First-principles data

TPSS predicts that tetragonal MnNbO₄ (space group I4̄m2) has a total magnetic moment per atom of 0.7 μ_B/atom.

PET-MAD-S 1.6 (machine-learned potential) gives SnNF (space group F-43m) a polycrystalline P-wave velocity of 5.919 km/s, an aggregate shear-wave velocity VS of 2.964 km/s and a θD from elastic constants of 435.1 K.

r2SCAN gives orthorhombic LiAgF₂ (space group Pmn2₁) a volume of 13 A^3/atom.

PBE predicts that trigonal Nb₂CN (space group P3m1) has a density of states N(E) averaged over approximately EF ± 0.4 eV of 0.394 states/eV per atom.

rev-vdW-DF2 gives BN (space group Fmm2) (+4.5% biaxial strain in the (010) plane, other dimensions held) an average distance from each atom to its closest neighbor of 1.515 angstrom, a min. N–1NN distance of 1.515 angstrom and a longest N bond length in the first coordination shell of 1.516 angstrom.

LDA gives cubic NaInFe₄O₈ (space group F4̄3m) (remark: not the ground state) a calculated Eg of 0.0 eV.

AM05 gives orthorhombic Fe₃Ni₃AlSb (space group Amm2) a density of states N(E) averaged over approximately EF ± 0.2 eV of 0.816 states/eV per atom, a spin polarization P close to the Fermi level of -31.63 % and a largest on-site spin moment of 1.986 Bohr magnetons.

PBEsol predicts that In2GaAlAs4 (space group Pmm2) (on the lattice of In2GaAlSb4) has a calculated Eg of 0.0 eV.

MACE-MPA-0 (machine-learned potential) gives GeSb2S2Te2 (space group Cm) a volume of 31 A^3/atom.

r2SCAN gives a nanosheet of InS (indium monosulfide) (uniaxial strain of -2.4% parallel to the shortest primitive vector) an E_vac − E_VBM of 6.7 eV.

PBEsol predicts that trigonal InB₃N₄ (space group P3m1) (remark: without LO-TO splitting) has a highest phonon wavenumber at q = 0 (without LO–TO splitting) of 1184 1/cm.

SCAN gives orthorhombic ordered Sn₀.₃Ge₀.₃Si₀.₄ (space group Imm2) ((001) biaxial strain, ε = +1.5%) a calculated Eg of 0.0 eV.

PBE+D3(BJ) gives rhombohedral ordered Sn₁.₅Ge₁.₅N₄ (space group R3̄m) ((0001) biaxial strain, ε = +1.5%) (remark: doubtful) a directionally averaged hole effective mass (harmonic mean) of 1.072 mₑ.

PBE+D3 gives PbSnCl6 (space group R3) a lowest q = 0 optical phonon frequency ν_opt (minus sign if imaginary) of 36.40 1/cm.

PBEsol predicts that monoclinic Ag₃In₄Bi (space group Pm) has a formation enthalpy of 0.0 eV/atom.

PBEsol gives cubic Pd₂LiBi (space group Fm3̄m) a density of states N(E) averaged over approximately EF ± 0.2 eV of 0.447 states/eV per atom and a mean Fermi speed of 6.677 10⁵ m/s.